Cu2 O4 Sn1 Zn1 (Pmm2), In_Cu (site 1 of 2), 1 in 8
functional: TASK
remark: doubtful: the cells may differ in a second way, such as a distortion that only some of them made, so their differences needn't come from the stated change
density of states within about 0.4 eV of the Fermi energy: 0.167 states/eV per atom

Hf15B3C2N10 (C2/m), close pair
functional: SG4
density of states within about 0.4 eV of the Fermi energy: 0.223 states/eV per atom

Cu1 Gd1 Ge1 (P6₃/mmc), Sn_Ge, 1 in 8
functional: N12
density of states within about 0.4 eV of the Fermi energy: 2.155 states/eV per atom
spin polarization near EF: -83.27 %
cell spin magnetic moment: 55.58 μ_B
highest spin magnetic moment among all atomic sites: 6.690 μ_B

Al7 Ta1 (Fm-3m), Pb_Al (next to 10 Al and 2 Ta), 1 in 56
functional: DFT (PBEsol)
density of states within about 0.4 eV of the Fermi energy: 0.600 states/eV per atom

Ir3 Rh3 Ti2 (Pmmm)
functional: hybrid DFT (HSE06)
density of states within about 0.4 eV of the Fermi energy: 0.541 states/eV per atom

Ba3Mg4Zn4 (I-42m), K substituting for Ba, 1 in 9
functional: DFT (r2SCAN)
density of states within about 0.4 eV of the Fermi energy: 0.757 states/eV per atom

Sr2Ti2AsSbOF2 (I4mm), S substituting for O, 1 in 4
functional: DFT (PBEsol)
density of states within about 0.4 eV of the Fermi energy: 0.394 states/eV per atom

In1 Ni2 Sn3 (Pn-3m)
functional: DFT (r2SCAN)
density of states within about 0.4 eV of the Fermi energy: 0.332 states/eV per atom

Au4 Ta1 (I4/mmm)
functional: r2SCAN+D3(BJ)
density of states within about 0.4 eV of the Fermi energy: 0.421 states/eV per atom

Pd1 Te4 Zr1 (P-3m1)
functional: vdW-DF3-opt1
density of states within about 0.4 eV of the Fermi energy: 0.456 states/eV per atom

Ca1 Cu12 (C2/m), V_Cu⁰ (site 2 of 3), 26-atom cell
functional: r2SCAN+D3(BJ)-ATM
density of states within about 0.4 eV of the Fermi energy: 0.294 states/eV per atom

C2 Cr1 Ti1 (P6₃/mmc)
functional: LAK
density of states within about 0.4 eV of the Fermi energy: 0.201 states/eV per atom

Co1 Fe4 Ir1 Si2 (P-4m2)
functional: DFT (PBEsol)
remark: doubtful: the average over energy may be far from the value at the Fermi level itself, and can even change the other way
density of states within about 0.4 eV of the Fermi energy: 0.604 states/eV per atom
spin polarization near EF: -14.50 %

Ge6 Hf2 Ta1 (C222), V_Ge⁰ (next to 5 Ge, 4 Hf and 1 Ta), 36-atom cell
functional: DFT (r2SCAN)
density of states within about 0.4 eV of the Fermi energy: 0.355 states/eV per atom

Hf1 Mo3 V8 (P3m1), v_V⁰ (site 1 of 4), 36-atom cell
functional: DFT (r2SCAN)
density of states within about 0.4 eV of the Fermi energy: 0.867 states/eV per atom

Sc5SeS5 (P-1), Al substituting for Sc (site 2 of 3), 1 in 15
functional: BEEF-vdW
density of states within about 0.4 eV of the Fermi energy: 0.409 states/eV per atom

Cr1 N4 Nb1 Ti2 (P2/m), Hf_Nb, 1 in 4
functional: hybrid DFT (HSE06)
density of states within about 0.4 eV of the Fermi energy: 0.200 states/eV per atom
spin polarization near EF: -34.84 %
cell spin magnetic moment: 8.973 μ_B
highest spin magnetic moment among all atomic sites: 2.450 μ_B

MgAl2 (Fddd), Ge substituting for Al (next to 8 Al and 4 Mg), 1 in 16
functional: hybrid DFT (HSE06)
density of states within about 0.4 eV of the Fermi energy: 0.366 states/eV per atom

Ge2 Ni3 Pt3 Si4 (Pmm2)
functional: optB88-vdW
density of states within about 0.4 eV of the Fermi energy: 0.295 states/eV per atom

Ti3WCu2 (P4/mmm)
functional: DFT (PBEsol)
density of states within about 0.4 eV of the Fermi energy: 1.110 states/eV per atom
Voigt–Reuss–Hill shear modulus: 50.46 GPa
aggregate Young's modulus Y (VRH): 136.7 GPa
elastic modulus C11: 214.8 GPa
elastic modulus C12: 142.4 GPa
elastic modulus C13: 132.5 GPa

Cu1 Ga4 La2 Rh3 (P-4m2)
functional: TASK
density of states within about 0.4 eV of the Fermi energy: 0.625 states/eV per atom

Pd3Ni3Ag2AuIn6 (R3)
functional: r2SCAN-L
density of states within about 0.4 eV of the Fermi energy: 0.490 states/eV per atom

Y7LuC3N (R3m)
functional: r2SCAN+SOC
density of states within about 0.4 eV of the Fermi energy: 0.670 states/eV per atom

Fe1 Ir3 La2 P4 (P-4m2)
functional: optB88-vdW
density of states within about 0.4 eV of the Fermi energy: 0.532 states/eV per atom

Al5 Ba1 Sc4 (P4/mmm), Sn_Al (site 3 of 3), 1 in 20
functional: BEEF-vdW
density of states within about 0.4 eV of the Fermi energy: 0.667 states/eV per atom

Ga1 Ni1 Pt2 (P4/mmm), Pd_Pt, 1 in 16
functional: DFT (PBEsol)
density of states within about 0.4 eV of the Fermi energy: 0.815 states/eV per atom
spin polarization near EF: -12.58 %
cell spin magnetic moment: 3.452 μ_B
highest spin magnetic moment among all atomic sites: 0.320 μ_B

Fe1 Ti2 V1 (P4/mmm), Ta_V, 1 in 8
functional: DFT (LDA)
density of states within about 0.4 eV of the Fermi energy: 1.089 states/eV per atom

B8 Co7 Ni1 (Pm)
functional: HSEsol
density of states within about 0.4 eV of the Fermi energy: 0.169 states/eV per atom

Cu2 Ge4 Hf1 Ti1 (P4mm), V_Hf⁰, 32-atom cell
functional: r2SCAN+SOC
density of states within about 0.4 eV of the Fermi energy: 0.402 states/eV per atom

Al4 Ca1 Pt1 (P2₁/m), Pb_Al (4-fold site), 1 in 16
functional: DFT (r2SCAN)
density of states within about 0.4 eV of the Fermi energy: 0.287 states/eV per atom

Al1 Cu2 Ta1 (P4/mmm)
functional: DFT (PBEsol)
density of states within about 0.4 eV of the Fermi energy: 0.509 states/eV per atom

Al2 C4 Nb1 Ti5 (P3m1)
functional: DFT (r2SCAN)
density of states within about 0.4 eV of the Fermi energy: 0.319 states/eV per atom